First-principles data

| Formula | Space group | Method | Result |
|---|---|---|---|
| Mg3WO6 | P21/c, no. 14 | r2SCAN+rVV10 | volume 10.1 Å³ per atom |
| AgHg2GaS4 | I-4, no. 82 | r2SCAN meta-GGA | energy of formation -0.41 eV per atom |